Relaxed structures from a DFT study of interstitial C at the Si core of the basal 90° Shockley partial in SiC (P63mc)

They can include metastable forms and reference structures, such as a clean host or a free molecule. Learned potentials proposed many of the starting structures, and made any amorphous part.

The defect in the dipole's cell (C449Si448, charge -2), relaxed in r2SCAN:
897
Lattice="19.5304 -20.1947 -1.4829 17.7455 20.1947 1.5496 0 0 12.3107" pbc="T T T"
C 7.013 -2.981 -0.083
Si 5.335 -2.254 -0.097
C 19.105 -17.97 -0.005
Si 20.9 -17.346 -0.016
C 20.986 -15.451 0.002
C 15.69 -15.42 0.015
Si 17.46 -14.802 0.012
Si 22.777 -14.826 0.003
C 17.501 -12.907 0.024
C 22.816 -12.921 0.024
Si 15.735 -12.28 0.028
Si 21.042 -12.285 0.025
Si 26.39 -12.31 0.044
C 10.429 -10.42 0.03
C 15.736 -10.398 0.039
C 21.053 -10.39 0.038
C 26.4 -10.396 0.047
Si 13.962 -9.783 0.04
Si 19.273 -9.759 0.041
Si 24.62 -9.743 0.043
C 8.648 -7.954 0.006
C 24.615 -7.83 0.05
Si 10.42 -7.361 0.039
C 31.812 -5.317 0.048
Si 6.935 -4.855 -0.031
Si 28.179 -4.558 0.044
C 33.731 -2.807 0.026
C 28.14 -2.607 0.004
Si 31.94 -2.142 0.047
C 13.941 -7.902 0.052
C 19.25 -7.862 0.053
C 29.973 -7.826 0.054
Si 15.696 -7.26 0.057
Si 21.024 -7.227 0.053
Si 26.401 -7.169 0.052
C 10.412 -5.51 0.061
C 15.643 -5.375 0.075
C 20.968 -5.337 0.063
C 26.382 -5.257 0.054
Si 12.139 -4.821 0.08
Si 17.392 -4.727 0.073
Si 22.741 -4.686 0.06
C 12.083 -2.935 0.124
C 17.274 -2.835 0.087
C 22.617 -2.796 0.064
Si 15.481 -2.219 0.106
Si 20.794 -2.184 0.072
Si 26.215 -2.066 0.05
C 15.249 -0.334 0.131
C 20.558 -0.302 0.072
C 25.779 -0.22 0.071
Si 18.762 0.322 0.087
Si 10.32 -2.409 0.153
Si 13.426 0.278 0.185
C 9.897 -0.575 0.449
C 8.31 -0.56 1.101
C 29.615 -0.205 1.196
Si 7.891 -2.393 1.442
C 2.938 -0.318 1.43
Si 4.761 0.293 1.376
C 4.941 2.184 1.438
Si 6.779 2.769 1.441
Si 18.239 -17.336 1.535
C 23.659 -15.471 1.537
C 18.33 -15.441 1.547
Si 20.109 -14.813 1.545
Si 7.767 -7.354 1.539
C 7.78 -5.497 1.522
C 4.44 -2.876 1.454
Si 2.716 -2.214 1.463
C 34.88 -0.291 1.547
Si 36.679 0.332 1.537
Si 31.342 0.416 1.523
C 6.822 4.677 1.495
Si 10.429 10.444 1.544
C 15.801 12.309 1.539
C 21.1 12.283 1.537
Si 17.584 12.933 1.535
Si 22.872 12.884 1.537
Si 12.24 12.982 1.538
C 17.647 14.824 1.519
C 22.91 14.762 1.515
Si 14.093 15.493 1.523
Si 19.435 15.452 1.51
C 19.559 17.349 1.483
Si 17.812 17.996 1.494
Si 14.826 -14.784 1.558
C 14.856 -12.896 1.566
C 20.153 -12.912 1.561
C 25.49 -12.945 1.576
Si 13.088 -12.28 1.567
Si 18.383 -12.283 1.565
Si 23.713 -12.292 1.567
C 13.088 -10.409 1.575
C 18.389 -10.393 1.577
C 23.726 -10.389 1.579
Si 11.313 -9.812 1.571
Si 16.613 -9.766 1.58
Si 21.944 -9.751 1.579
Si 27.292 -9.742 1.589
C 11.302 -7.947 1.578
C 16.588 -7.875 1.593
C 21.928 -7.849 1.59
C 27.296 -7.82 1.59
Si 13.054 -7.301 1.592
Si 18.353 -7.241 1.594
Si 23.709 -7.203 1.59
Si 29.08 -7.161 1.591
C 13.018 -5.425 1.615
C 18.294 -5.354 1.608
C 23.666 -5.307 1.597
C 29.09 -5.239 1.587
Si 9.543 -4.92 1.601
Si 14.752 -4.753 1.619
Si 20.055 -4.711 1.604
Si 25.453 -4.636 1.598
Si 30.916 -4.64 1.587
C 14.65 -2.86 1.644
C 19.93 -2.819 1.612
C 30.974 -2.759 1.579
C 25.353 -2.74 1.6
Si 18.125 -2.2 1.624
Si 34.662 -2.184 1.559
Si 23.488 -2.147 1.604
Si 29.073 -1.963 1.552
C 17.91 -0.315 1.632
C 23.179 -0.275 1.606
Si 21.4 0.337 1.611
Si 26.575 0.468 1.604
C 10.509 2.085 1.644
C 15.933 2.202 1.631
C 21.236 2.231 1.602
C 31.574 2.298 1.564
C 26.414 2.352 1.591
Si 12.302 2.77 1.638
Si 17.698 2.837 1.613
Si 22.98 2.875 1.593
Si 28.163 2.937 1.578
Si 33.348 2.884 1.558
C 12.236 4.672 1.597
C 17.611 4.727 1.592
C 22.915 4.763 1.583
C 28.18 4.822 1.576
Si 8.627 5.289 1.559
Si 14.02 5.332 1.593
Si 19.379 5.364 1.585
Si 24.665 5.425 1.578
Si 29.941 5.428 1.572
C 8.637 7.22 1.553
C 13.991 7.239 1.573
C 19.338 7.258 1.571
C 24.64 7.3 1.573
C 29.952 7.308 1.578
Si 12.204 7.867 1.566
Si 17.558 7.88 1.57
Si 22.869 7.89 1.57
Si 28.179 7.911 1.577
C 12.206 9.777 1.552
C 17.55 9.771 1.555
C 22.856 9.765 1.559
Si 15.776 10.409 1.552
Si 21.089 10.395 1.553
Si 26.398 10.374 1.567
C 9.558 -3.089 1.663
Si 12.867 -2.261 1.671
Si 16.102 0.309 1.658
C 12.575 -0.378 1.752
C 28.251 -0.127 1.933
Si 10.705 0.185 1.887
Si 7.493 0.207 2.75
C 5.623 -0.36 2.884
Si 6.935 -4.854 3.046
C 7.013 -2.98 2.995
Si 5.335 -2.254 2.98
Si 2.075 0.321 2.978
C 7.686 2.105 2.97
C 2.245 2.213 2.998
Si 4.056 2.827 2.986
Si 5.931 5.335 3.036
Si 22.071 15.421 3.046
C 16.897 17.364 3.036
C 19.108 -17.969 3.069
Si 20.902 -17.346 3.06
C 20.987 -15.451 3.079
C 15.692 -15.425 3.094
Si 17.462 -14.803 3.09
Si 22.777 -14.826 3.08
C 17.501 -12.907 3.102
C 22.817 -12.92 3.102
Si 15.735 -12.279 3.105
Si 21.043 -12.285 3.102
Si 26.39 -12.311 3.122
C 10.428 -10.417 3.107
C 15.737 -10.396 3.116
C 21.053 -10.39 3.115
C 26.4 -10.396 3.125
Si 13.962 -9.782 3.116
Si 19.273 -9.758 3.118
Si 24.62 -9.744 3.12
C 8.648 -7.953 3.084
C 13.941 -7.901 3.129
C 19.25 -7.862 3.131
C 24.615 -7.831 3.128
C 29.974 -7.828 3.132
Si 10.42 -7.36 3.116
Si 15.696 -7.26 3.135
Si 21.024 -7.227 3.13
Si 26.4 -7.172 3.13
C 10.412 -5.509 3.138
C 20.967 -5.337 3.14
C 26.384 -5.263 3.135
C 31.814 -5.324 3.123
Si 22.741 -4.686 3.138
Si 28.189 -4.582 3.142
C 22.616 -2.796 3.143
C 33.732 -2.807 3.102
Si 31.941 -2.15 3.09
Si 26.239 -2.056 3.141
C 32.201 -0.256 3.068
Si 34.011 0.346 3.077
Si 24.009 0.371 3.146
C 34.202 2.24 3.091
C 23.846 2.266 3.133
Si 9.544 2.693 3.136
Si 20.353 2.85 3.142
Si 30.749 2.927 3.121
Si 25.56 2.964 3.123
C 9.528 4.627 3.115
C 14.933 4.71 3.136
C 20.271 4.739 3.127
C 25.54 4.833 3.115
C 30.807 4.81 3.114
Si 11.32 5.298 3.127
Si 16.709 5.353 3.129
Si 22.031 5.379 3.122
Si 27.302 5.448 3.11
C 11.31 7.22 3.107
C 16.67 7.252 3.111
C 21.994 7.268 3.111
C 27.295 7.319 3.112
Si 9.531 7.869 3.093
Si 14.884 7.874 3.109
Si 20.22 7.882 3.108
Si 25.521 7.904 3.111
C 9.537 9.788 3.082
C 14.882 9.771 3.093
C 20.207 9.767 3.095
C 25.511 9.77 3.105
Si 13.104 10.419 3.088
Si 18.438 10.404 3.091
Si 23.739 10.382 3.096
C 13.128 12.327 3.077
C 18.458 12.299 3.075
C 23.74 12.257 3.08
Si 14.918 12.949 3.075
Si 20.234 12.918 3.072
C 14.976 14.842 3.062
C 20.291 14.807 3.052
Si 16.775 15.468 3.055
C 15.644 -5.375 3.153
Si 12.139 -4.821 3.157
Si 17.393 -4.727 3.15
C 12.083 -2.935 3.201
C 17.274 -2.834 3.165
C 28.172 -2.659 3.155
Si 10.32 -2.409 3.23
Si 15.481 -2.219 3.183
Si 20.793 -2.183 3.15
C 15.25 -0.334 3.209
C 20.556 -0.301 3.155
C 25.766 -0.205 3.152
Si 18.761 0.323 3.167
C 13.242 2.17 3.188
C 18.597 2.216 3.154
C 28.99 2.393 3.167
Si 15.017 2.818 3.167
Si 13.426 0.278 3.263
C 9.897 -0.575 3.527
Si 28.606 0.6 3.538
C 8.31 -0.56 4.179
C 4.44 -2.876 4.531
Si 7.891 -2.393 4.52
Si 2.715 -2.214 4.54
C 2.937 -0.318 4.505
Si 4.761 0.293 4.452
C 4.941 2.184 4.515
Si 6.778 2.769 4.519
Si 18.25 -17.333 4.614
C 23.66 -15.47 4.615
C 18.334 -15.439 4.625
Si 14.834 -14.778 4.635
Si 20.112 -14.811 4.622
C 14.86 -12.892 4.644
C 20.154 -12.911 4.638
Si 13.091 -12.274 4.646
Si 18.384 -12.282 4.642
Si 23.714 -12.292 4.645
Si 11.313 -9.81 4.649
Si 7.767 -7.353 4.617
C 7.78 -5.496 4.6
Si 34.669 -2.185 4.632
C 34.887 -0.291 4.61
Si 36.684 0.332 4.606
Si 31.426 0.374 4.645
C 31.594 2.269 4.647
Si 33.359 2.877 4.636
C 6.821 4.677 4.573
Si 8.627 5.289 4.637
C 8.637 7.22 4.631
C 19.338 7.258 4.649
Si 12.204 7.866 4.644
Si 17.559 7.879 4.647
Si 22.87 7.891 4.648
C 12.207 9.777 4.629
C 17.55 9.771 4.633
C 22.855 9.766 4.637
Si 10.43 10.442 4.621
Si 15.776 10.409 4.629
Si 21.089 10.395 4.631
Si 26.397 10.376 4.644
C 15.801 12.309 4.615
C 21.1 12.283 4.614
Si 17.584 12.933 4.611
Si 22.872 12.885 4.614
Si 12.241 12.978 4.614
C 17.646 14.824 4.595
C 22.91 14.763 4.593
Si 14.092 15.491 4.599
Si 19.435 15.452 4.587
C 19.558 17.349 4.559
Si 17.811 17.996 4.568
C 18.014 19.891 4.55
C 25.49 -12.944 4.654
C 13.089 -10.405 4.653
C 18.39 -10.393 4.655
C 23.726 -10.388 4.657
Si 16.614 -9.765 4.657
Si 21.943 -9.751 4.657
Si 27.292 -9.743 4.667
C 11.302 -7.946 4.656
C 16.588 -7.874 4.671
C 21.928 -7.849 4.667
C 27.297 -7.821 4.669
Si 13.054 -7.3 4.67
Si 18.353 -7.241 4.672
Si 23.709 -7.203 4.668
Si 29.084 -7.171 4.675
C 13.019 -5.425 4.692
C 18.294 -5.354 4.685
C 23.665 -5.308 4.675
C 29.102 -5.257 4.677
Si 9.543 -4.92 4.678
Si 14.752 -4.753 4.696
Si 20.055 -4.71 4.682
Si 30.93 -4.665 4.663
Si 25.45 -4.635 4.671
C 9.558 -3.089 4.741
C 14.65 -2.86 4.722
C 19.93 -2.819 4.69
C 31.014 -2.773 4.656
C 25.345 -2.744 4.674
Si 12.867 -2.261 4.749
Si 18.125 -2.2 4.702
Si 23.489 -2.147 4.682
Si 29.217 -2.069 4.664
C 17.911 -0.315 4.712
C 23.186 -0.274 4.688
C 29.683 -0.23 4.732
Si 16.103 0.309 4.737
Si 21.405 0.338 4.692
Si 26.57 0.577 4.685
C 10.508 2.085 4.722
C 15.933 2.202 4.709
C 21.238 2.232 4.682
C 26.391 2.44 4.682
Si 12.302 2.769 4.716
Si 17.698 2.837 4.692
Si 22.983 2.875 4.675
Si 28.143 3.042 4.687
C 12.236 4.672 4.674
C 17.612 4.727 4.67
C 22.917 4.763 4.663
C 28.17 4.889 4.665
Si 14.02 5.332 4.67
Si 19.379 5.364 4.664
Si 24.665 5.426 4.66
Si 29.944 5.448 4.654
C 13.991 7.239 4.65
C 24.641 7.301 4.652
C 29.954 7.322 4.657
Si 28.178 7.914 4.654
C 12.575 -0.378 4.83
Si 10.705 0.185 4.964
Si 7.492 0.207 5.828
C 5.622 -0.36 5.962
C 7.686 2.105 6.047
C 19.115 -17.968 6.149
Si 20.906 -17.345 6.139
Si 6.935 -4.854 6.124
C 7.013 -2.98 6.072
Si 5.334 -2.254 6.058
Si 2.076 0.321 6.054
C 2.246 2.214 6.075
Si 4.057 2.827 6.063
Si 5.931 5.335 6.114
Si 20.234 12.918 6.149
C 14.979 14.84 6.137
C 20.291 14.807 6.129
Si 22.071 15.421 6.123
Si 16.778 15.467 6.131
C 16.901 17.363 6.112
C 15.698 -15.42 6.17
C 20.989 -15.449 6.157
Si 17.466 -14.801 6.167
Si 22.778 -14.825 6.158
C 17.503 -12.905 6.179
C 22.817 -12.92 6.18
Si 15.738 -12.276 6.183
Si 21.043 -12.284 6.18
Si 26.39 -12.311 6.2
C 10.429 -10.413 6.187
C 15.737 -10.395 6.194
C 21.053 -10.389 6.193
C 26.4 -10.396 6.203
Si 13.963 -9.78 6.195
Si 19.273 -9.758 6.196
Si 24.621 -9.743 6.198
C 8.648 -7.952 6.162
C 13.941 -7.9 6.207
C 19.25 -7.862 6.208
C 24.617 -7.829 6.205
C 29.977 -7.833 6.213
Si 10.42 -7.36 6.194
Si 15.696 -7.259 6.213
Si 21.024 -7.227 6.208
Si 26.403 -7.169 6.207
C 10.412 -5.509 6.216
C 15.643 -5.375 6.23
C 20.967 -5.337 6.218
C 26.386 -5.254 6.21
C 31.822 -5.324 6.203
Si 12.139 -4.821 6.235
Si 17.392 -4.727 6.228
Si 22.74 -4.686 6.215
Si 28.187 -4.567 6.207
C 17.274 -2.835 6.242
C 22.616 -2.796 6.221
C 33.753 -2.817 6.181
C 28.18 -2.601 6.206
Si 20.794 -2.184 6.229
Si 26.22 -2.056 6.207
Si 31.983 -2.149 6.182
C 20.563 -0.302 6.235
C 32.295 -0.268 6.162
C 25.814 -0.216 6.226
Si 18.765 0.322 6.246
Si 34.062 0.344 6.161
Si 24.037 0.364 6.224
C 18.598 2.216 6.232
C 34.22 2.24 6.17
C 23.852 2.262 6.217
C 29.014 2.406 6.194
Si 9.544 2.693 6.214
Si 15.017 2.818 6.245
Si 20.354 2.85 6.221
Si 30.767 2.938 6.183
Si 25.557 2.976 6.223
C 9.528 4.626 6.193
C 14.933 4.71 6.214
C 20.272 4.739 6.205
C 25.537 4.845 6.208
C 30.817 4.821 6.188
Si 11.32 5.298 6.205
Si 16.709 5.353 6.206
Si 22.031 5.38 6.201
Si 27.293 5.476 6.199
C 11.311 7.22 6.185
C 16.67 7.252 6.189
C 21.994 7.269 6.189
C 27.29 7.338 6.196
Si 9.531 7.869 6.17
Si 14.885 7.873 6.186
Si 20.22 7.882 6.186
Si 25.516 7.911 6.191
C 9.538 9.788 6.161
C 14.883 9.771 6.171
C 20.207 9.768 6.172
C 25.509 9.775 6.184
Si 13.105 10.418 6.166
Si 18.438 10.404 6.169
Si 23.737 10.385 6.174
C 13.129 12.325 6.155
C 18.458 12.299 6.152
C 23.739 12.259 6.158
Si 14.919 12.947 6.151
C 12.083 -2.935 6.279
Si 10.32 -2.409 6.308
Si 15.481 -2.219 6.261
C 15.249 -0.334 6.287
Si 13.426 0.278 6.34
Si 28.831 0.524 6.27
C 13.242 2.17 6.266
C 9.896 -0.575 6.604
C 8.31 -0.559 7.257
Si 4.76 0.293 7.531
C 4.44 -2.876 7.61
Si 7.891 -2.393 7.598
Si 2.715 -2.214 7.619
C 2.935 -0.318 7.584
C 4.941 2.184 7.594
Si 6.778 2.769 7.597
C 19.56 17.349 7.637
Si 17.814 17.995 7.645
C 18.017 19.892 7.625
Si 18.252 -17.332 7.692
C 23.66 -15.47 7.693
C 18.335 -15.438 7.703
Si 14.836 -14.776 7.711
Si 20.113 -14.811 7.7
C 14.861 -12.89 7.72
C 20.154 -12.911 7.716
C 25.49 -12.944 7.732
Si 13.092 -12.274 7.723
Si 18.384 -12.282 7.72
Si 23.714 -12.292 7.723
C 13.089 -10.405 7.732
C 18.39 -10.393 7.733
C 23.726 -10.388 7.734
Si 11.313 -9.81 7.728
Si 16.614 -9.765 7.736
Si 21.944 -9.751 7.735
Si 27.292 -9.741 7.745
C 11.302 -7.946 7.735
C 16.588 -7.875 7.749
C 21.929 -7.849 7.745
C 27.298 -7.817 7.746
Si 7.767 -7.353 7.695
Si 13.054 -7.3 7.748
Si 18.352 -7.242 7.75
Si 23.709 -7.202 7.745
Si 29.084 -7.164 7.748
C 7.78 -5.496 7.678
C 29.1 -5.238 7.744
Si 30.933 -4.657 7.739
Si 25.451 -4.633 7.749
C 31.023 -2.765 7.728
Si 34.681 -2.186 7.715
Si 29.234 -2.029 7.726
C 34.916 -0.293 7.698
C 29.75 -0.2 7.693
Si 36.7 0.332 7.689
Si 31.476 0.38 7.704
C 31.608 2.279 7.714
C 26.436 2.391 7.743
Si 33.37 2.882 7.711
Si 28.166 3.029 7.727
C 6.821 4.677 7.651
C 17.611 4.727 7.748
C 22.916 4.762 7.742
C 28.178 4.885 7.728
Si 8.627 5.289 7.714
Si 14.02 5.332 7.748
Si 19.379 5.364 7.741
Si 24.661 5.432 7.743
Si 29.949 5.451 7.727
C 8.637 7.22 7.709
C 13.992 7.239 7.728
C 19.338 7.258 7.727
C 24.638 7.306 7.733
C 29.955 7.325 7.733
Si 12.204 7.866 7.722
Si 17.559 7.88 7.725
Si 22.868 7.893 7.727
Si 28.179 7.921 7.734
C 12.208 9.775 7.707
C 17.55 9.771 7.71
C 22.854 9.768 7.715
Si 10.431 10.44 7.701
Si 15.776 10.408 7.707
Si 21.088 10.396 7.709
Si 26.397 10.378 7.722
C 15.801 12.309 7.692
C 21.099 12.284 7.692
Si 17.584 12.932 7.689
Si 22.871 12.886 7.692
Si 12.245 12.975 7.693
C 17.647 14.824 7.672
C 22.909 14.763 7.67
Si 14.104 15.485 7.678
Si 19.436 15.452 7.664
C 13.019 -5.425 7.77
C 18.293 -5.355 7.763
C 23.666 -5.307 7.752
Si 9.543 -4.92 7.756
Si 14.752 -4.753 7.774
Si 20.054 -4.711 7.759
C 9.558 -3.089 7.819
C 14.649 -2.86 7.8
C 19.929 -2.82 7.767
C 25.351 -2.74 7.751
Si 12.867 -2.261 7.826
Si 18.125 -2.201 7.78
Si 23.493 -2.148 7.758
C 17.911 -0.316 7.789
C 23.21 -0.276 7.767
Si 16.103 0.308 7.814
Si 21.419 0.338 7.77
Si 26.732 0.522 7.757
C 10.508 2.085 7.8
C 15.933 2.202 7.787
C 21.24 2.231 7.761
Si 12.302 2.769 7.793
Si 17.698 2.837 7.769
Si 22.985 2.871 7.755
C 12.236 4.672 7.752
C 12.574 -0.378 7.907
Si 10.704 0.185 8.042
Si 7.492 0.207 8.906
C 5.622 -0.36 9.04
Si 5.334 -2.254 9.136
Si 2.077 0.321 9.136
Si 28.849 0.546 9.12
C 7.686 2.105 9.125
Si 4.057 2.827 9.142
C 19.11 -17.969 9.23
Si 20.903 -17.345 9.218
C 15.695 -15.422 9.247
C 20.988 -15.45 9.236
Si 17.464 -14.802 9.245
Si 22.778 -14.825 9.236
C 8.648 -7.953 9.239
Si 6.935 -4.854 9.202
C 7.013 -2.98 9.15
C 32.317 -0.267 9.232
Si 34.075 0.346 9.24
C 2.246 2.214 9.156
C 34.223 2.241 9.247
C 29.023 2.419 9.248
Si 5.931 5.335 9.192
Si 9.531 7.868 9.248
C 9.537 9.787 9.239
C 14.883 9.771 9.249
Si 13.105 10.418 9.245
Si 18.438 10.404 9.247
C 13.13 12.325 9.234
C 18.458 12.299 9.231
C 23.739 12.259 9.236
Si 14.921 12.945 9.23
Si 20.234 12.918 9.228
C 14.982 14.837 9.218
C 20.291 14.807 9.208
Si 22.071 15.421 9.201
Si 16.781 15.465 9.21
C 16.908 17.36 9.192
C 17.502 -12.906 9.257
C 22.817 -12.92 9.257
Si 15.737 -12.278 9.261
Si 21.043 -12.284 9.258
Si 26.39 -12.31 9.277
C 10.428 -10.418 9.265
C 15.737 -10.396 9.273
C 21.053 -10.39 9.271
C 26.4 -10.395 9.28
Si 13.963 -9.782 9.274
Si 19.273 -9.759 9.274
Si 24.621 -9.742 9.276
C 13.941 -7.901 9.286
C 19.25 -7.862 9.286
C 24.617 -7.828 9.283
C 29.975 -7.826 9.288
Si 10.42 -7.36 9.272
Si 15.696 -7.26 9.291
Si 21.024 -7.227 9.286
Si 26.403 -7.167 9.284
C 10.412 -5.509 9.294
C 15.643 -5.375 9.308
C 20.967 -5.338 9.295
C 26.386 -5.252 9.286
C 31.82 -5.319 9.28
Si 12.139 -4.821 9.313
Si 17.392 -4.727 9.306
Si 22.739 -4.687 9.292
Si 28.186 -4.56 9.278
C 17.274 -2.835 9.32
C 22.615 -2.797 9.295
C 33.754 -2.817 9.258
C 28.179 -2.597 9.259
Si 15.481 -2.219 9.339
Si 20.793 -2.185 9.304
Si 26.222 -2.055 9.29
Si 31.985 -2.145 9.262
C 20.564 -0.303 9.307
C 25.844 -0.217 9.312
Si 18.765 0.322 9.321
Si 24.059 0.36 9.305
C 13.242 2.17 9.344
C 18.598 2.216 9.309
C 23.862 2.258 9.29
Si 9.544 2.693 9.292
Si 15.017 2.818 9.322
Si 20.354 2.85 9.297
Si 30.773 2.944 9.251
Si 25.577 2.951 9.28
C 9.528 4.626 9.271
C 14.933 4.71 9.291
C 20.271 4.739 9.282
C 25.544 4.828 9.275
C 30.821 4.825 9.261
Si 11.32 5.298 9.283
Si 16.709 5.353 9.284
Si 22.03 5.379 9.278
Si 27.298 5.466 9.268
C 11.311 7.22 9.262
C 16.67 7.252 9.266
C 21.993 7.268 9.267
C 27.292 7.331 9.271
Si 14.885 7.873 9.264
Si 20.219 7.882 9.264
Si 25.518 7.91 9.269
C 20.206 9.768 9.25
C 25.51 9.774 9.262
Si 23.738 10.384 9.252
C 12.083 -2.935 9.357
Si 10.32 -2.409 9.386
C 15.249 -0.334 9.364
Si 13.425 0.278 9.418
C 9.896 -0.575 9.682
C 8.31 -0.559 10.334
C 29.711 -0.204 10.591
Si 4.761 0.293 10.609
C 4.44 -2.876 10.688
Si 7.891 -2.393 10.675
Si 2.716 -2.214 10.697
C 2.937 -0.318 10.664
Si 31.451 0.377 10.74
C 4.941 2.184 10.672
Si 6.778 2.769 10.675
C 6.821 4.677 10.728
C 22.909 14.763 10.748
Si 19.436 15.452 10.743
C 19.56 17.349 10.716
Si 17.814 17.995 10.727
C 18.018 19.892 10.712
Si 18.241 -17.335 10.771
C 23.659 -15.471 10.771
C 18.331 -15.44 10.782
Si 14.829 -14.782 10.788
Si 20.11 -14.812 10.778
C 14.857 -12.895 10.798
C 20.153 -12.912 10.794
C 25.49 -12.944 10.809
Si 13.089 -12.28 10.802
Si 18.383 -12.283 10.798
Si 23.713 -12.292 10.801
C 13.088 -10.409 10.81
C 18.39 -10.393 10.81
C 23.726 -10.388 10.812
Si 11.313 -9.812 10.805
Si 16.614 -9.766 10.814
Si 21.943 -9.751 10.812
Si 27.292 -9.74 10.822
C 11.302 -7.947 10.812
C 16.588 -7.875 10.827
C 21.928 -7.85 10.822
C 27.297 -7.817 10.823
Si 7.767 -7.354 10.772
Si 13.054 -7.301 10.826
Si 18.353 -7.242 10.828
Si 23.708 -7.203 10.823
Si 29.081 -7.161 10.825
C 7.78 -5.496 10.755
C 13.018 -5.425 10.848
C 18.294 -5.355 10.841
C 23.664 -5.309 10.829
C 29.095 -5.236 10.819
Si 9.543 -4.92 10.834
Si 20.055 -4.711 10.837
Si 30.927 -4.653 10.819
Si 25.447 -4.636 10.827
C 19.93 -2.82 10.845
C 31.009 -2.76 10.804
C 25.34 -2.746 10.824
Si 34.67 -2.184 10.798
Si 23.488 -2.15 10.832
Si 29.218 -2.034 10.776
C 23.196 -0.276 10.837
C 34.898 -0.29 10.79
Si 21.411 0.337 10.843
Si 36.69 0.332 10.775
C 21.241 2.231 10.835
C 31.599 2.276 10.785
C 26.428 2.391 10.82
Si 17.698 2.837 10.846
Si 22.988 2.872 10.826
Si 33.363 2.88 10.787
Si 28.162 3.023 10.784
C 12.236 4.672 10.83
C 17.611 4.727 10.825
C 22.918 4.761 10.817
C 28.179 4.876 10.8
Si 8.627 5.289 10.792
Si 14.02 5.332 10.826
Si 19.378 5.364 10.819
Si 24.668 5.421 10.814
Si 29.948 5.447 10.8
C 8.637 7.22 10.786
C 13.991 7.239 10.806
C 19.337 7.258 10.805
C 24.642 7.298 10.808
C 29.955 7.321 10.809
Si 12.204 7.867 10.8
Si 17.558 7.88 10.803
Si 22.87 7.89 10.804
Si 28.179 7.913 10.812
C 12.207 9.777 10.785
C 17.55 9.771 10.788
C 22.856 9.765 10.792
Si 10.43 10.443 10.777
Si 15.776 10.409 10.786
Si 21.089 10.395 10.787
Si 26.398 10.376 10.8
C 15.801 12.309 10.772
C 21.1 12.283 10.77
Si 17.584 12.932 10.768
Si 22.872 12.885 10.77
Si 12.244 12.978 10.771
C 17.648 14.823 10.752
Si 14.104 15.486 10.756
Si 14.752 -4.753 10.852
C 9.558 -3.089 10.896
C 14.65 -2.86 10.877
Si 12.867 -2.261 10.904
Si 18.125 -2.201 10.857
C 17.91 -0.316 10.864
Si 16.103 0.308 10.891
Si 26.662 0.525 10.893
C 10.508 2.085 10.877
C 15.932 2.202 10.864
Si 12.302 2.769 10.871
C 12.575 -0.378 10.985
Si 10.704 0.185 11.12
Si 7.493 0.207 11.984
Si 28.864 0.537 12.011
C 5.623 -0.36 12.118
Si 2.075 0.321 12.214
C 7.686 2.105 12.203
C 2.245 2.213 12.233
Si 4.056 2.827 12.22
C 32.231 -0.255 12.321
Si 34.024 0.346 12.323
C 34.205 2.241 12.329
C 28.999 2.385 12.309
Si 30.757 2.933 12.325
C 9.528 4.626 12.349
C 30.811 4.814 12.336
Si 5.931 5.335 12.269
C 11.31 7.22 12.34
C 16.67 7.252 12.344
C 21.993 7.268 12.343
Si 9.531 7.869 12.326
Si 14.884 7.874 12.342
Si 20.22 7.882 12.341
Si 25.522 7.903 12.346
C 9.537 9.789 12.316
C 14.882 9.772 12.327
C 20.207 9.767 12.328
C 25.512 9.769 12.339
Si 13.105 10.42 12.323
Si 18.438 10.404 12.324
Si 23.739 10.381 12.329
C 13.128 12.328 12.312
C 18.458 12.299 12.309
C 23.74 12.257 12.313
Si 14.919 12.947 12.309
Si 20.234 12.918 12.305
C 14.979 14.84 12.298
C 20.291 14.807 12.286
Si 22.071 15.421 12.279
Si 16.778 15.467 12.289
C 16.902 17.363 12.271
Si 24.018 0.368 12.377
C 13.242 2.17 12.421
C 18.597 2.216 12.386
C 23.854 2.263 12.367
Si 9.544 2.693 12.369
Si 15.017 2.818 12.4
Si 20.353 2.85 12.373
Si 25.574 2.952 12.363
C 14.933 4.71 12.369
C 20.271 4.738 12.359
C 25.544 4.824 12.354
Si 11.32 5.298 12.36
Si 16.709 5.353 12.362
Si 22.031 5.379 12.353
Si 27.305 5.443 12.352
C 27.296 7.315 12.351
C 18.016 19.892 13.791
